Computed values

With HSE06-D3(BJ)//r2SCAN+rVV10, we obtain for the reaction Si-H* + Hf(NEtMe)4 → Si-Hf(NEtMe)3* + HNEtMe (ligand exchange on a hydrogen-ended surface) on 2×1-reconstructed Si(100) with each dimer atom terminated by one H (1.18 nm² surface cell) (remark: not checked against measurements; a lower path may exist; crowded by its periodic images) an E_a (relative to the adsorbed state) of 0.57 eV, an E_TS relative to separated reactants of -0.41 eV and a reverse activation energy from the adsorbed products of 0.24 eV.

Calculations on the reaction O-WCl4* + GeH4 → O-WHCl3* + GeH3Cl (ligand swap with a co-reactant; following O-H* + WCl5 → O-WCl4* + HCl; the grafted W is bonded to one O and one OH of the surface) on silanol-terminated SiO2(101) in the α-cristobalite structure, α_OH = 4.9 OH/nm² (single silanols only) (1.63 nm² surface cell) with HSE06-D3(BJ)//r2SCAN+rVV10 with a ωB97M-V cluster correction (remark: not checked against measurements) yield an E_a (relative to the adsorbed state) of 0.91 eV, an E_TS relative to separated reactants of 0.59 eV and a reverse activation energy from the adsorbed products of 0.69 eV.